DFT results

One impact of a neutral 50 eV Ar atom on tetragonal α-cristobalite SiO<sub>2</sub>(101) with single silanols (4.9 per square nanometre) and 2.5 added HF per square nanometre (at normal incidence onto a 0 K slab, aimed 0.1 Å from the highest Si, flight line 0.65 Å from F (0.4 Å above the top) and 0.10 Å from Si (1.1 Å below the top), depth below the top host atom, heights above it negative) was studied in r²SCAN molecular dynamics (remark: one trajectory, not a mean), where its projectile nearest-neighbour distance after 26.1 fs equals 1.88 angstrom, its projectile nearest-neighbour distance after 35.7 fs equals 1.82 angstrom, its projectile nearest-neighbour distance after 63.4 fs equals 2.90 angstrom, its projectile nearest-neighbour distance after 105.4 fs equals 2.41 angstrom, its projectile nearest-neighbour distance after 153.4 fs equals 2.76 angstrom and its projectile nearest-neighbour distance after 186.4 fs equals 3.74 angstrom.
One impact of a neutral 5 eV H atom on H/Si(100)-(2×1) (two H per dimer, one on each atom) (normal incidence, b = 1.92 Å and 0.14 Å to Si atoms at 1.2 Å and 2.5 Å below the top respectively, T<sub>s</sub> = 0 K, depth counted from the highest atom of the host, positive below) was studied in r²SCAN molecular dynamics (remark: one trajectory, not a mean), where its projectile nearest-neighbour distance after 0.3 fs equals 2.88 angstrom, its projectile nearest-neighbour distance after 2.3 fs equals 2.73 angstrom, its projectile nearest-neighbour distance after 4.3 fs equals 2.73 angstrom, its projectile nearest-neighbour distance after 6.3 fs equals 2.56 angstrom, its projectile nearest-neighbour distance after 8.3 fs equals 2.19 angstrom and its projectile nearest-neighbour distance after 10.3 fs equals 1.66 angstrom.